First-principles data

monoclinic ordered Rb₀.₂Na₀.₈I (C2/m, monoclinic), (110) surface plane, film 8.8 angstroms in thickness by HSE06 → EA 2.12 eV
zircon-type scandium vanadate (I4₁/amd, tetragonal), (110) surface plane, film 7.2 angstroms in thickness by PBEsol → EA 5.24 eV
monoclinic Sn₂ZrS₂Se₄ (Cm, monoclinic), nanosheet, 2L by HSE12s (remark: doubtful) → EA 5.62 eV
AuBa₂P, (110) thin film, film thickness ~8 Å, plane indexed on the ordered lattice, As replacing the outermost P atoms by TASK → EA 1.57 eV
monoclinic Cd₃PbS₄ (Cm, monoclinic), (010) surface plane, film 6.3 angstroms in thickness by PBEsol → EA 3.63 eV
trigonal LiRbGeF₆ (P312, trigonal), (112̄0) surface plane, film 7.8 angstroms in thickness by HISS+SOC → EA 2.64 eV
cubic RuTlCs₂F₆ (Fm3̄m, cubic), (110) surface plane, film 13.0 angstroms in thickness by r2SCAN+D3(BJ)-ATM → EA 3.54 eV
monoclinic CuScSrTe₃ (P2₁/m, monoclinic), (010) surface plane, film 4.2 angstroms in thickness by r2SCAN+rVV10 → EA 3.31 eV
rhombohedral ReCsF₆ (R3̄, rhombohedral), (112̄0) surface plane, film 8.0 angstroms in thickness by r²SCAN → EA 5.52 eV
CrCu₂Se₄, Al dopant on a Cu site in a sheet, 1 out of 8 by HSE06 (remark: doubtful) → EA 5.38 eV
Fr₂Se, (110) thin film, thickness ~15 Å, Cs replacing the outermost Fr atoms by HSE06 → EA 1.51 eV
tetragonal ordered In₀.₂Ga₀.₈As (I4̄m2, tetragonal), (100) surface plane, film 8.1 angstroms in thickness by r²SCAN → EA 3.89 eV